Computed values

Cr$_{6}$NiIr$_{5}$ [Immm] was studied in r²SCAN, where its nickel electric field gradient (V$_{zz}$) equals -0.94 ×10²¹ V/m², its η$_{Q}$(Ni) equals 0.91, its magnitude of C$_{Q}$(Ni) equals 3.67 MHz and its maximum nickel nuclear quadrupole resonance (NQR) frequency equals 2.07 MHz.
K$_{2}$HgCl$_{4}$·H$_{2}$O [Pbam] was studied in r²SCAN, where its B/G equals 2.14, its longitudinal sound velocity equals 2.95 km/s, its v$_{t}$ equals 1.58 km/s, its mean sound velocity v$_{m}$ equals 1.77 km/s, its Debye temperature θ$_{D}$ equals 190 K and its minimum lattice contribution to the thermal conductivity equals 0.44 W/m·K.
Within r²SCAN, NbV$_{2}$Al [P4/mmm] is found to have a 400–700 nm absorption cross section per volume of a sphere in water in the small-particle limit of 9.7 μm²/μm³ and a 700–1350 nm absorption cross section per volume of a sphere in water in the small-particle limit of 3.2 μm²/μm³.
Within r2SCAN+rVV10, C$_{20}$H$_{22}$CdN$_{8}$O$_{6}$ [P$\bar{1}$] is found to have an electron density-of-states effective mass of 5.0 mₑ, a conduction band effective density of states N$_{c}$ at 300 K of 2.8e+20 cm⁻³, an energy separation to the next conduction band of 0.01 eV, a hole mass of 8.0 mₑ, a hole density-of-states effective mass of 6.9 mₑ and a hole effective density of states (Nv) at 300 K of 4.6e+20 cm⁻³.
Within r2SCAN+rVV10, C$_{12}$H$_{13}$NO$_{3}$RuSi [P$\bar{1}$] is found to have a number of 2p electrons per nitrogen atom in filled states of 3.6, an occupied N 2p band center relative to the valence band maximum of -5.53 eV, a number of 1s electrons per hydrogen atom in filled states of 0.6, an occupied H 1s band center relative to the valence band maximum of -5.56 eV, a number of 4d electrons per ruthenium atom in filled states of 6.9 and an occupied Ru 4d band center relative to the valence band maximum of -2.65 eV.
Y3Pt2 [R-3] was studied in r²SCAN, where its mean Y Bader volume equals 17.5 Å3 and its mean Pt Bader volume equals 34.6 Å3.
Within r2SCAN+U, CaCuMg14O16 [Pmmm] is found to have a heat of formation of -2.9 eV/atom.
C$_{13}$H$_{16}$S$_{5}$ [P2$_{1}$] was studied in r2SCAN+rVV10 shifted to the HSE06 gap, where its direct-transition absorption onset at α = 1 × 10⁴ cm⁻¹ equals 2.85 eV, its calculated absorption edge offset above E$_{g}$ equals 0.02 eV, its direct-transition absorption onset at α = 10 × 10⁴ cm⁻¹ equals 2.85 eV, its direct optical absorption coefficient α at λ = 589 nm equals 0.00 per μm and its ideal solar cell efficiency for a 0.5 μm thick absorber with direct absorption only equals 5.9 %.
Within r²SCAN, V$_{3}$Sb$_{2}$S$_{6}$ [P6$_{3}$/mcm] is found to have a mean Sb Bader volume of 32.4 Å3, a mean V Bader volume of 9.1 Å3 and a mean S Bader volume of 21.7 Å3.
Within r²SCAN, Rh6ZnAl5 [Cmmm] is found to have a number of 4d electrons per rhodium atom in filled states of 8.5, a mean energy of the filled rhodium 4d states measured from the Fermi level of -3.20 eV, a number of 3d electrons per zinc atom in filled states of 10, a mean energy of the filled zinc 3d states measured from the Fermi level of -7.47 eV, a number of 3p electrons per aluminum atom in filled states of 2.1 and a mean energy of the filled aluminum 3p states measured from the Fermi level of -4.56 eV.
SrThP$_{2}$ [R$\bar{3}$m] was studied in r2SCAN+rVV10, where its calculated smallest direct gap including spin–orbit coupling (SOC) equals 0.83 eV.
Within r²SCAN, ScPdPt [Cmcm] is found to have an ω$_{p}$ of 4.92 eV, an RMS Fermi velocity of 6.41 ×10⁵ m/s, a ρλ of 13.8 ×10⁻¹⁶ Ω m², a minimum plasma frequency of 4.48 eV, a largest principal plasma frequency of 5.37 eV and a product of resistivity and electron mean free path along the most favourable axis of 11.3 ×10⁻¹⁶ Ω m².
Within r²SCAN, Sc$_{2}$Co$_{2}$Ga$_{3}$ [C2/m] is found to have a mean net atomic charge of Sc from Bader analysis of 1.52 e, a mean net atomic charge of Co from Bader analysis of -1.01 e and a mean net atomic charge of Ga from Bader analysis of -0.34 e.
Within r2SCAN+SOC, C20H26N4O6 [P-1] is found to have a valence-band spin-splitting energy of 0.00 meV, a spin-splitting parameter α of the valence band of 0.00 eV Å, a spin splitting of the conduction band of 0.00 meV and a conduction-band spin-splitting coefficient α of 0.00 eV Å.
Within r2SCAN+rVV10, K$_{2}$AgBaBr$_{5}$ [Cmc2$_{1}$] is found to have a number of 3p electrons per potassium atom in filled states of 6.0, an occupied K 3p band center relative to the valence band maximum of -12.68 eV, a number of 4d electrons per silver atom in filled states of 9.9, an occupied Ag 4d band center relative to the valence band maximum of -2.06 eV, a number of 5p electrons per barium atom in filled states of 6.0 and an occupied Ba 5p band center relative to the valence band maximum of -11.89 eV.
C$_{12}$H$_{10}$Br$_{2}$Te [I4$_{1}$] was studied in r2SCAN+rVV10, where its heat of formation equals 0.0 eV/atom.